First-principles data

SnGeSi in C2/m, -2.4% biaxial strain in the (100) plane; r2SCAN; lowest zone-centre optic mode frequency (negative when imaginary): 57.55 cm⁻¹
ordered PtCd0.5Zn0.5 in Pmmm, no. 47; HSE06; lowest zone-centre optic mode frequency (negative when imaginary): 83.24 cm⁻¹
H2NNa in P-42_1m, no. 113, (001) plane strained biaxially by -0.5%; PET-OMat-S+D3(BJ) (machine-learned potential); lowest zone-centre optic mode frequency (negative when imaginary): 143.5 cm⁻¹
NiPt5Cu4Ga2 in C2/m, at 12 GPa; MACE-MPA-0 (machine-learned potential); lowest zone-centre optic mode frequency (negative when imaginary): 40.21 cm⁻¹